{"compound": "Ca3V10O25", "space_group": "P1", "method": "Meep, on r2SCAN+U with the gap of HSE06", "wire-grid extinction ratio at 365 nm [dB]": 3.6, "wire-grid transmittance at 365 nm [%]": 83}